FeSn3Y3 (C2/m)
functional: r2SCAN
Y-4d N(EF) per eV per Y atom: 0.57
Fe-3d N(EF) per eV per Fe atom: 0.67
Sn-5s N(EF) per eV per Sn atom: 0.010
Sn-5p N(EF) per eV per Sn atom: 0.17

Ca6RhSr (C2/c)
functional: r2SCAN
Sr-4d N(EF) per eV per Sr atom: 0.94
Ca-3d N(EF) per eV per Ca atom: 0.45
Rh-4d N(EF) per eV per Rh atom: 0.087

CoFe5 (Cmmm)
functional: r2SCAN
Fe-3d N(EF) per eV per Fe atom: 0.52
Co-3d N(EF) per eV per Co atom: 0.21

Ba2Cu2FeO6 (C2/m)
functional: r2SCAN+U
Ba-5d N(EF) per eV per Ba atom: 0.023
Cu-3d N(EF) per eV per Cu atom: 0.29
Fe-3d N(EF) per eV per Fe atom: 0.14
O-2p N(EF) per eV per O atom: 0.26

AgPt2Sr2 (C2/c)
functional: r2SCAN
Sr-4d N(EF) per eV per Sr atom: 0.26
Pt-5d N(EF) per eV per Pt atom: 0.16
Ag-4d N(EF) per eV per Ag atom: 0.044

Mg9Y11Zn4 (Cmmm)
functional: r2SCAN
Y-4d N(EF) per eV per Y atom: 1.30
Zn-3d N(EF) per eV per Zn atom: 0.016

Ho6Mn23 (Fm-3m)
functional: r2SCAN
Ho-5d N(EF) per eV per Ho atom: 0.52
Mn-3d N(EF) per eV per Mn atom: 0.26

HoSiTi (P4/nmm)
functional: r2SCAN
Ho-5d N(EF) per eV per Ho atom: 0.54
Ti-3d N(EF) per eV per Ti atom: 0.49
Si-3p N(EF) per eV per Si atom: 0.10

As2CaLi4P2Yb2 (Immm)
functional: r2SCAN
Ca-3d N(EF) per eV per Ca atom: 0.19
Yb-5d N(EF) per eV per Yb atom: 0.056
Yb-4f N(EF) per eV per Yb atom: 2.53
As-4s N(EF) per eV per As atom: 0.003
As-4p N(EF) per eV per As atom: 0.044
P-3p N(EF) per eV per P atom: 0.18

MnPd2V (P4/mmm)
functional: r2SCAN
V-3d N(EF) per eV per V atom: 1.54
Mn-3d N(EF) per eV per Mn atom: 0.23
Pd-4d N(EF) per eV per Pd atom: 0.29

Ge2Rh5Sc2Zn (P4/mbm)
functional: r2SCAN
Sc-3d N(EF) per eV per Sc atom: 0.20
Rh-4d N(EF) per eV per Rh atom: 0.17
Zn-3d N(EF) per eV per Zn atom: 0.005
Ge-4s N(EF) per eV per Ge atom: 0.024
Ge-4p N(EF) per eV per Ge atom: 0.093

Co3Gd2Zn14 (R-3m)
functional: r2SCAN
Gd-5d N(EF) per eV per Gd atom: 0.83
Gd-4f N(EF) per eV per Gd atom: 0.028
Co-3d N(EF) per eV per Co atom: 0.93
Zn-3d N(EF) per eV per Zn atom: 0.011